Calculated properties

compound  system  method  d(H–Ge) at the TS (bond formed) [Å]  R(C-H) in the transition-state geometry, bond broken [Å]  TS bond length of the shorter of the two Ge–C bonds that are cleaved [Å]  TS bond length of the longer of the two Ge–C bonds that are cleaved [Å]  νi(TS), lower bound [1/cm]
otherwise clean Ge(001)-2×1  reaction C2H5* → H* + C2H4(g) (β-hydride elimination; the group's β H atom goes to a surface Ge atom that is two bonds from its site) at the two atoms of one dimer (Ge-C2H5 and Ge-H), 2.56 nm² cell  r²SCAN+rVV10  1.61  1.94  2.31  3.22  466